Calculated properties

monoclinic Pb$_{2}$Mg$_{3}$Ba [#12] by r2SCAN meta-GGA -> heat of formation -0.4 eV per atom
orthorhombic In$_{2}$ZnSr$_{5}$ [#55] by r2SCAN meta-GGA -> heat of formation -0.3 eV per atom
monoclinic HgKBrF$_{2}$ [#11] by r²SCAN+rVV10 -> heat of formation -1.8 eV per atom
orthorhombic AgK$_{2}$RbF$_{4}$ [#63] by r2SCAN meta-GGA -> heat of formation -2.4 eV per atom